Computed values

| crystal | system | method | remark | lower limit of log10 of the uptake rate on Ru(0001) over that on Al2O3 (150 °C) | lower limit of log10 of the uptake rate on Ru(0001) over that on Al2O3 (250 °C) | lower limit of log10 of the uptake rate on Ru(0001) over that on Al2O3 (350 °C) | upper limit of log10 of the uptake rate on Ru(0001) over that on Al2O3 (150 °C) | upper limit of log10 of the uptake rate on Ru(0001) over that on Al2O3 (250 °C) | upper limit of log10 of the uptake rate on Ru(0001) over that on Al2O3 (350 °C) |
|---|---|---|---|---|---|---|---|---|---|
| bare Ru(0001) versus amorphous Al2O3 with 7.2 OH per nm² | initial uptake of (1-ethyl-1,4-cyclohexadiene)(ethylbenzene)ruthenium with no inhibitor, precursor at 10 Pa | transition-state theory on r2SCAN+rVV10 (no better than guessing on published processes) | this method missed its lab check on sticking probabilities; first steps on ideal surfaces, not a film's selectivity; one patch of a glass that a learned potential made; the limits are for a further step that takes 1 s or no time; the slab has a lower form; this approach missed its lab check on selectivity; uptake on Al2O3 may be too low; uptake on Ru(0001) may be too high | 11.0 | 10.1 | 9.5 | 17.5 | 18.0 | 18.0 |